First-principles data

## Co2 Na7 O6 [C2/c, No. 15]
PBE+D3 results
ΔHf: -1.31 eV/atom